Simulation summary

DFT (r2SCAN) gives a Ga atom (neighbours O at 1.81, 1.83 and 1.89 Å; H at 1.67 Å; nearest metal Zn at 3.01 Å; 1.67 Å from the defect) at an O vacancy holding two H (charge +2; as one H on metal and a hydroxyl; the missing O was bonded to 2 In and 1 Ga; nearest metals Ga at 1.9 Å, In at 2.0 Å, In at 2.3 Å, Ga at 3.3 Å and Zn at 3.6 Å) in a-InGaZnO$_4$ cooled at a rate of 3 × 10¹² K/s (remark: not checked against measurements; a learned potential made the glass; without the cell's charged background, about 0.2 eV higher per unit of positive charge; with the core hole its sign may differ) an initial-state Ga 1s binding-energy shift (relative to its element's mean in the defect-free film) of 0.39 eV and an initial-state Ga 1s binding-energy shift (relative to the same atom without the defect) of 0.43 eV.
harmonic transition-state theory on rev-vdW-DF2 gives *HCHO → *CH$_2$ + *O on Al$_3$Ta(110) (Al-terminated) (remark: this method missed its lab check on barriers) a log10 of the forward rate constant in s⁻¹ (200 °C) of 10.9, a log10 of the forward rate constant in s⁻¹ (300 °C) of 11.4, a log10 of the forward rate constant in s⁻¹ (400 °C) of 11.7, a log10 of the backward rate constant in s⁻¹ (300 °C, per site at unit coverages) of -1.8 and a log10 of the reaction probability per collision from the gas (300 °C) of 0.0.